{"compound": "molybdenum gallium carbide Mo₂GaC", "space_group": "No. 187", "method": "HSE06", "remark": "doubtful: it includes the strain energy of another functional's geometry", "energy of formation [eV/atom]": -0.1}
{"compound": "scandium gallium silicide Sc₄Ga₅Si₃", "space_group": "No. 8", "method": "HSE06", "remark": "doubtful: the cell and its end members may not have kept one structure", "energy of mixing from ScSi2 and ScGa2 in the Cmcm structure [meV/atom]": 44.90}
{"compound": "Cd2 Mg2 S3 Se1", "space_group": "No. 1", "method": "SCAN+rVV10", "remark": "doubtful", "hole mass (harmonic mean over directions) [m_e]": 0.652}
{"compound": "As1 B3 P1 Sb1", "space_group": "No. 156", "system": "-0.8% uniaxial strain along [0001]", "method": "r2SCAN", "volume [Å³/atom]": 14}
{"compound": "manganese gold nitride Mn₃AuN", "space_group": "No. 115", "method": "HSE12s", "density of states within about 0.4 eV of the Fermi level [states/eV per atom]": 0.285, "largest spin moment on one atom [μB]": 4.186}
{"compound": "Na6B2AsP3", "space_group": "R3", "method": "r2SCAN", "density [g/cm³]": 1.974, "mean distance to the nearest neighbour [Å]": 2.348, "lattice constant a [Å]": 8.002, "lattice constant c [Å]": 14.90, "mean distance from the Na site to its 9 nearest neighbours [Å]": 3.195}
{"compound": "Br2 I1 La1", "space_group": "No. 36", "method": "HSE06+D3(BJ)", "energy of formation [eV/atom]": -2.4}
{"compound": "Cu2 In1 O2 Sc1 Te2", "space_group": "No. 99", "system": "at 5 GPa", "method": "PET-OMat-S (machine-learned potential)", "remark": "without LO-TO splitting", "top optical phonon [cm-1]": 515}